First-principles data

Compound, System, Method, Remark, "Binding energy (positive if bound) relative to interstitial H 6.0 Å into the amorphous InGaZnO4, Fermi level at the VBM of amorphous InGaZnO4 [eV]", "Binding energy relative to interstitial H 6.0 Å into amorphous InGaZnO4, bound positive, midgap Fermi level of amorphous InGaZnO4 [eV]", "H binding energy relative to interstitial H 6.0 Å into a-InGaZnO4, positive if bound, E_F at the CBM of a-InGaZnO4 [eV]"
W on Ga's site with added H near the interface of amorphous SiO2 on amorphous InGaZnO4, 6.1 Å into the amorphous InGaZnO4 from interface 1, hybrid DFT (HSE06), one site in one model; includes a wider rearrangement of the stack; an unsure charge correction; the passivant doesn't stay bonded at the defect; not checked against measurements, -0.37, -0.37, -0.21